Compound, System, Functional, Remark, O 1s core-level shift relative to the mean binding energy inside the defect-free amorphous SiO2 on the channel's upper face [eV], "O 1s initial-state shift relative to the mean line in the amorphous SiO2 atop the channel, without the defect [eV]", Final-state (core-hole screening) term of the O 1s binding-energy shift relative to the average line in the amorphous SiO2 on the channel's top face without the defect [eV]
film of ZrO2 on SiO2-covered Si(001), O atom (bonded to 3 Zr at 1.94 to 2.27 Å; 2.5 Å from the defect's centre; 3.4 Å into the amorphous ZrO2 from the SiO2/ZrO2 interface nearest the channel's lower face) at interstitial O (charge -2; 3.2 Å into the amorphous ZrO2 from the SiO2/ZrO2 interface nearest the channel's lower face) in a stack, PBEsol ΔSCF on HSE06 geometries, atoms' shifts narrowly missed their lab check; one small model of the interface; includes a wider rearrangement of the stack; includes this model's interface dipole, -1.61, -0.17, -1.44